Relaxed structures from a DFT study of the gas-phase ligand exchange TaCp(CO)4 + Al(CH3)3 → Ta(CH3)(CO)4 + Al(CH3)2Cp

They can include metastable forms and fragments. Learned potentials proposed many of the starting structures.

A free molecule (5 C, 3 H, 4 O and 1 Ta atoms, singlet), relaxed in ωB97X-D3(BJ):
13
pbc="F F F"
Ta 0.02 0.069 0.137
C -0.038 1.135 2.071
H 0.567 2.061 2.055
H -1.068 1.43 2.346
H 0.348 0.514 2.901
C 1.697 -0.721 -0.802
O 2.659 -1.137 -1.27
C -0.226 -1.976 -0.12
O -0.368 -3.113 -0.198
C 0.265 0.967 -1.718
O 0.405 1.521 -2.715
C -1.65 -0.291 -1.039
O -2.61 -0.459 -1.647

The reactants' complex (1 Al, 12 C, 14 H, 4 O and 1 Ta atoms, singlet), relaxed in ωB97X-D3(BJ):
32
pbc="F F F"
Ta -0.041 1.388 -1.389
C 0.179 2.051 0.89
H -0.216 1.421 1.686
C 1.492 1.979 0.339
H 2.273 1.285 0.645
C 1.605 2.997 -0.653
H 2.491 3.216 -1.25
C 0.37 3.697 -0.712
H 0.14 4.536 -1.369
C -0.512 3.113 0.237
H -1.533 3.435 0.441
C 1.286 0.541 -2.774
O 2.025 0.059 -3.505
C -0.808 1.921 -3.284
O -1.219 2.236 -4.303
C -0.041 -0.608 -1.064
O -0.036 -1.753 -0.813
C -2.038 0.733 -1.391
O -3.119 0.359 -1.367
Al -0.167 -2.447 1.253
C 1.466 -1.545 1.898
H 1.307 -0.481 2.143
H 1.843 -2.026 2.819
H 2.288 -1.601 1.162
C -1.891 -1.58 1.648
H -2.707 -1.949 1.004
H -1.854 -0.482 1.53
H -2.2 -1.771 2.691
C -0.105 -4.376 0.918
H 0.838 -4.686 0.435
H -0.181 -4.947 1.861
H -0.934 -4.715 0.274
